cubic Cu1 Li1 S1 (F-43m) by r²SCAN => ρ 4.03 g/cm³, energy relative to the most stable decomposition products 29 meV/atom, cohesive energy (E_coh) 3.65 eV atom⁻¹
cubic Ag1 Li2 Rh1 (Fm-3m) by r²SCAN => ρ 7.02 g/cm³, cohesive energy (E_coh) 2.92 eV atom⁻¹, DOS(EF) 0.43 per eV per atom
orthorhombic Fe3 Li1 O4 (Pmmn) by r²SCAN+U => ρ 4.47 g/cm³, energy relative to the most stable decomposition products 34 meV/atom
triclinic Cu6 Lu4 S9 (P-1) by r²SCAN => ρ 6.39 g/cm³, energy relative to the most stable decomposition products 17 meV/atom, cohesive energy (E_coh) 4.87 eV atom⁻¹
hexagonal Ca1 Ga1 In1 (P6_3/mmc), no spin by r²SCAN => ρ 5.07 g/cm³, cohesive energy (E_coh) 2.94 eV atom⁻¹, DOS(EF) 0.40 per eV per atom
monoclinic Co12 Ni5 Y2 (Cm) by GGA-PBEsol => ρ 8.51 g/cm³, DOS(EF) 0.98 per eV per atom
tetragonal Au1 Pd2 Zn1 (P4/mmm) by r²SCAN => ρ 13.10 g/cm³, energy relative to the most stable decomposition products -30 meV/atom, cohesive energy (E_coh) 3.68 eV atom⁻¹, DOS(EF) 0.24 per eV per atom
trigonal Mo3 Po1 Te5 (P31m) by r²SCAN+D4 => ρ 7.82 g/cm³, energy relative to the most stable decomposition products 107 meV/atom
monoclinic Na5 O6 Re1 (C2/m) by r²SCAN => ρ 4.65 g/cm³, energy relative to the most stable decomposition products -115 meV/atom, cohesive energy (E_coh) 4.41 eV atom⁻¹
rhombohedral Fe1 O2 Tl1 (R-3c) by r²SCAN+U => ρ 7.52 g/cm³, energy relative to the most stable decomposition products -19 meV/atom
Sr2Cu2ThSe5 (C2/m) by r²SCAN+rVV10 => ρ 6.26 g/cm³, energy relative to the most stable decomposition products 7 meV/atom, cohesive energy (E_coh) 4.82 eV atom⁻¹
monoclinic K1 O4 Rh2 (Pm) by r²SCAN => ρ 5.10 g/cm³, cohesive energy (E_coh) 4.46 eV atom⁻¹, DOS(EF) 0.45 per eV per atom
ZnSc2S4 (Fd-3m) by r²SCAN => ρ 3.26 g/cm³, energy relative to the most stable decomposition products 3 meV/atom, cohesive energy (E_coh) 4.90 eV atom⁻¹
cubic Be1 La1 Pd3 (Pm-3m) by GGA-PBE => ρ 8.69 g/cm³, energy relative to the most stable decomposition products 80 meV/atom, cohesive energy (E_coh) 4.47 eV atom⁻¹, DOS(EF) 0.85 per eV per atom
cubic Cl2 Sn1 (Fm-3m) by r²SCAN+rVV10 => ρ 3.89 g/cm³, energy relative to the most stable decomposition products 72 meV/atom, cohesive energy (E_coh) 3.18 eV atom⁻¹ [observed: Cl2 Sn1 (Pnma): density = 3.9 g/cm³ (298 K), cohesive energy = 870.6 kJ/mol (atomisation enthalpy at 298 K)]
Zr5AsP (Cc) by r²SCAN => ρ 6.59 g/cm³, energy relative to the most stable decomposition products 96 meV/atom, cohesive energy (E_coh) 5.85 eV atom⁻¹, DOS(EF) 0.58 per eV per atom
RuBe3 (P63/mmc) by r²SCAN => ρ 5.75 g/cm³, cohesive energy (E_coh) 4.75 eV atom⁻¹, DOS(EF) 0.27 per eV per atom
hexagonal K2 Nb3 Se6 Tc3 (P-6) by r²SCAN => ρ 5.63 g/cm³, cohesive energy (E_coh) 4.87 eV atom⁻¹
monoclinic H7 Mn1 Nb1 (C2/c) by r²SCAN => ρ 3.13 g/cm³, energy relative to the most stable decomposition products 112 meV/atom, cohesive energy (E_coh) 2.88 eV atom⁻¹
cubic F6 Ni1 Zr1 (Fm-3m) by r²SCAN => ρ 3.43 g/cm³, energy relative to the most stable decomposition products 25 meV/atom, cohesive energy (E_coh) 5.30 eV atom⁻¹
tetragonal Al1 Fe1 Th1 (I4_1md) by r²SCAN => ρ 7.92 g/cm³, cohesive energy (E_coh) 4.78 eV atom⁻¹, DOS(EF) 0.724 per eV per atom
CaBe2GeSi (I4mm), no spin by r²SCAN => ρ 3.40 g/cm³, cohesive energy (E_coh) 3.92 eV atom⁻¹, DOS(EF) 0.20 per eV per atom
pyrite-type MgTe2 by r²SCAN => ρ 5.22 g/cm³, energy relative to the most stable decomposition products -6 meV/atom, cohesive energy (E_coh) 2.80 eV atom⁻¹
hexagonal As1 C1 Ta2 (P6_3/mmc) by r²SCAN => ρ 13.12 g/cm³, energy relative to the most stable decomposition products -1 meV/atom, cohesive energy (E_coh) 7.27 eV atom⁻¹, DOS(EF) 0.29 per eV per atom
cubic Al2 C1 La6 N1 (Fm-3m) by r²SCAN => ρ 5.50 g/cm³, energy relative to the most stable decomposition products 16 meV/atom, cohesive energy (E_coh) 4.90 eV atom⁻¹, DOS(EF) 0.49 per eV per atom
cubic Ca1 F6 Pb1 (Fm-3m) by r²SCAN => ρ 3.74 g/cm³, energy relative to the most stable decomposition products 8 meV/atom, cohesive energy (E_coh) 4.17 eV atom⁻¹
cubic Cu1 Pa2 Sn6 (Fm-3m) by r²SCAN => ρ 9.34 g/cm³, energy relative to the most stable decomposition products 220 meV/atom, cohesive energy (E_coh) 4.05 eV atom⁻¹, DOS(EF) 0.80 per eV per atom
orthorhombic H8 Na1 Tc1 (Amm2) by r²SCAN => ρ 2.44 g/cm³, cohesive energy (E_coh) 2.64 eV atom⁻¹
cubic C1 Gd2 (Fd-3m) by r²SCAN => ρ 7.77 g/cm³, energy relative to the most stable decomposition products -123 meV/atom, cohesive energy (E_coh) 5.57 eV atom⁻¹, DOS(EF) 0.20 per eV per atom
cubic Al1 Ba1 Si1 (P2_13) by GGA-PBE => ρ 3.78 g/cm³, energy relative to the most stable decomposition products 87 meV/atom, cohesive energy (E_coh) 3.60 eV atom⁻¹, DOS(EF) 0.33 per eV per atom
LaPtBi (P63mc) by r²SCAN => ρ 11.30 g/cm³, energy relative to the most stable decomposition products 82 meV/atom, cohesive energy (E_coh) 5.05 eV atom⁻¹, DOS(EF) 0.13 per eV per atom
hexagonal B1 Gd1 Os3 (P6_3/mmc) by r²SCAN => ρ 15.94 g/cm³, energy relative to the most stable decomposition products 413 meV/atom, cohesive energy (E_coh) 6.83 eV atom⁻¹, DOS(EF) 0.85 per eV per atom